Simulation summary

A neutral Si-on-Mo antisite defect (Si$_{Mo}$) in MoTa$_3$Si$_2$C$_6$ (space group P3m1) (supercell size: 48 atoms) was studied in HSE06, where its density of states within about 0.4 eV of the Fermi level equals 0.266 states/eV per atom.
Within HISS, a neutral O monovacancy (V$_{O}$) (site 4 of 6) in Zn$_4$CdMgO$_6$ (space group Pm) (supercell size: 24 atoms) is found to have a theoretical widest gap near the Fermi level of 2.685 eV and a theoretical gap between filled and empty levels of 2.685 eV.
A 2D sheet of DySI (space group Pmmn) (1-layer-thick film) was studied in BEEF-vdW (remark: not the ground state), where its electron affinity equals 6.51 eV.
Ag$_2$Mn$_2$AsS$_6$ (space group C2/m) was studied in HSE06 (remark: not the ground state), where its theoretical band gap equals 0.00 eV.
Within LDA, neutral Li at an interstitial site (Li$_{i}$) in wurtzite aluminum arsenide (space group P6$_3$mc) (As-rich limit, 48-atom supercell) (remark: doubtful: it includes the strain energy of another functional's geometry) is found to have a formation energy of 0.30 eV.
YbAl2 (space group Fd-3m) was studied in r2SCAN+rVV10, where its density of states within about 0.4 eV of the Fermi level equals 3.173 states/eV per atom.
Within MACE-MPA-0 (machine-learned potential), HgZnBa$_4$O$_6$ (space group Cc) is found to have a formation energy of -2.10 eV per atom.
Within r2SCAN, the (100) surface of YTi2Co2 (space group I4/mmm) (4.1 Å film) is found to have a surface energy of 1.72 J/m².